{"formula": "gaseous SnCl3(NH2)", "xc": "PBE0-D3(BJ)", "shortest Sn-Cl distance (centre to ligand) [Å]": 2.297, "longest Sn-Cl distance (centre to ligand) [Å]": 2.312, "Sn-N distance (centre to ligand) [Å]": 1.997, "intrinsic atomic orbital charge on the central Sn [e]": 1.38, "Bader charge on the central Sn [e]": 2.09}